Calculated properties

Y2HfGa2(100) (#127), 14.5 Å thick layer by HSE12s -> calculated E_gap 0.00 eV
ZrAu2Ga(110) (#225), 7.0 Å thick layer by r2SCAN meta-GGA -> ⟨dNN⟩ 2.831 angstrom, slab thickness between the outermost nuclei 4.880 angstrom, shortest interatomic distance 2.768 angstrom
Co23B6 (#225) by PBEsol+DMFT -> long-time d-shell moment in the paramagnet (maximum over sites) 1.154 Bohr magnetons, largest equal-time local magnetic moment of any d shell 1.753 Bohr magnetons
LaPb (#141) by TM -> density of electronic states g(E) within roughly 0.2 eV on either side of the Fermi level 0.715 states/eV per atom, average vF 4.738 10⁵ m/s
Al4NPAs2 (#121) by GFN1-xTB (tight binding) -> atomic volume 18.7 Å^3/atom
Ti5WGe2Si2(010) (#65), 8.7 Å thick layer by r2SCAN meta-GGA -> electron work function 3.87 eV
PtCu2Al(110) (#216), 8.4 Å thick layer by r2SCAN meta-GGA -> γ_surf 1.53 J/m^2
Nb5Al(010) (#65), 6.8 Å thick layer by r²SCAN+SOC -> density of electronic states g(E) within roughly 0.2 eV on either side of the Fermi level 1.466 states/eV per atom
Ti2Rh (#139), In substitutional on Rh (InRh), 11.1% In doping by mBEEF -> density of electronic states g(E) within roughly 0.4 eV on either side of the Fermi level 0.607 states/eV per atom
AgPd23Cu8B4 (#99) by r²SCAN+rVV10 -> density of electronic states g(E) within roughly 0.4 eV on either side of the Fermi level 0.483 states/eV per atom
Li7TaO6 (#146), Cu substitutional on Li (CuLi) (site 1 of 3), 1/28 substitution by HSE06 hybrid DFT -> calculated widest gap in the density of states around EF 4.014 eV, calculated energy of the lowest unoccupied state relative to the highest occupied state 4.014 eV
Ru3Co3Ni2Al4 (#10) by SevenNet-l3i5 (machine-learned potential) -> E_f -0.40 eV/atom